Computed values

crystal  symmetry  system  functional  remark  result
TiNiGeSi  Pmn21  -  GGA-PBEsol  -  D(E) averaged from about 0.2 eV below to about 0.2 eV above EF 0.335 states/eV per atom
trigonal Cd₃Hg₃Se₅Te  P3m1  neutral Se self-interstitial (Seᵢ), calculated in a cell of 36 atoms  GGA-PBEsol  -  maximum host-atom displacement 1.009 Å
HfZrO4  P21/m  (010) surface, 7.2 Å film  LDA  doubtful: it includes the strain energy of another functional's geometry  surface energy σ 1.3 J m-2
monoclinic NiBi₂ (0 0 1)  C2/m  5.5 Å thick layer  SevenNet-0 (machine-learned potential)  -  surface energy σ 0.3 J m-2